Computed values

DFT (PBEsol) gives KCsSe (space group P42/mmc, No. 131) a mean atomic volume of 43.1 Å3/atom.

Stillinger-Weber (force field) gives Hg7Se6Te (space group R3m, No. 160) a frequency of the lowest Γ-point optical mode (negative values denote imaginary frequencies) of 18.18 cm⁻¹.